Computed values

Calculations on Zr2Pd3P3 [Pnma, #62] with r2SCAN meta-GGA yield a G of 53 GPa and a Young's modulus of 143 GPa.

With r2SCAN, with HSE06's ε∞, we obtain for Zn3MnS4 [P3m1, #156] a maximum thickness-extensional electromechanical coupling k_t² of 0.3 %, a largest g33 over all crystal orientations of 32.4 mV m/N, a maximum piezoelectric energy-harvesting FOM (e31,f)²/(ε_0ε_r) of 0.6 GPa and a k²_max (thickness-shear mode) of 0.8 %.

Calculations on Hf2SnSb3 [P21/m] with r2SCAN+rVV10 yield an E_form of -0.45 eV per atom.

Calculations on τ-Hf2Ni21B6 with r2SCAN meta-GGA yield a G of 95 GPa and a Young's modulus of 252 GPa.

With r2SCAN meta-GGA, we obtain for the (110) surface of Ag2Al2Te3Se [C2] a surface formation energy of 0.32 J/m^2.

With r2SCAN meta-GGA, we obtain for a (310) slab of Sr3MoN4 [C2/c, #15] a surface formation energy of 0.79 J/m^2.

With DFT (PBEsol), we obtain for Bi24V2O41 [P222, #16] an average volume per atom of 15.9 Å3/atom.

With r2SCAN meta-GGA, we obtain for Hf9Re4As [P63/mmc] a G of 68 GPa and a Young's modulus of 177 GPa.

Calculations on K2BeO2 [P2_1/c, #14] with r2SCAN meta-GGA (remark: or more) yield a hole effective mass in the heaviest direction of 50 m_e.

With HSE06 hybrid DFT, we obtain for Ag2S3 [C2/c] a calculated band-gap energy of 2.28 eV.

Calculations on Sr3Nb2O7 [Cmcm] (temperature: 300, grain: 20) with Boltzmann equation in r2SCAN (remark: without scattering by electrons; metallic, and in good metals electrons carry most of the heat; the lattice part leaves out scattering by electrons, so may be too high) yield an average lattice thermal conductivity at 300 K from the Boltzmann transport equation with r2SCAN of 2.20 W/(m K), a lattice thermal conductivity along the least conductive direction at 300 K (BTE, r2SCAN) of 1.55 W/(m K), a ratio of maximum to minimum directional lattice thermal conductivity at 300 K from the Boltzmann transport equation with the r2SCAN functional of 1.70 and a direction-averaged κL (r2SCAN, 300 K, 20 nm grains) of 1.79 W/(m K).

Calculations on YRh3Si2 [Imma, #74] with r2SCAN meta-GGA yield a bulk modulus B of 188 GPa.